Simulation summary

r²SCAN gives orthorhombic Pt3Sb2(010) (space group Ibam, orthorhombic) (11.0 Å thin film) a nearest-neighbor distance averaged over all atoms of 2.630 angstrom, a slab thickness between the outermost nuclei of 9.101 angstrom and a minimum interatomic distance of 2.596 angstrom.
PBEsol predicts that the (10-10) surface of Sc3CoIn3Ge2 (space group P-62m) (18.2 Å film) has a density of electronic states g(E) within roughly 0.2 eV on either side of the Fermi level of 0.428 states/eV per atom.